[PBE] TiNiGeSi [Pmn2_1, No. 31]: average volume per atom = 14.0 Å3/atom
[SevenNet-0 (machine-learned potential)] YGa4N5 [R-3m, No. 166]: average volume per atom = 10.8 Å3/atom
[PBEsol] bismuth antimonide [Fm-3m, No. 225]: average volume per atom = 31.2 Å3/atom
[LDA] Zn2Ge3Pb3O8 [P4mm, No. 99]: average volume per atom = 15.4 Å3/atom